Simulation summary

Crystal & Symmetry & Method & Lowest zone-center optical phonon frequency (negative if imaginary) [cm⁻¹] \\
\hline
tetragonal LaPtSn₃ & I4mm, tetragonal & DFT (PBEsol) & 49.69 \\